Formula, Symmetry, System, Theory, Remark, Ideal strength to Young's modulus ratio
ZrO2, P21/c, "baddeleyite structure, axes a < b < c, β = 99°, in tension along [100], other stresses relaxed", DFT-r2SCAN, this method missed its lab check; the functionals may not fail in the same way, 0.121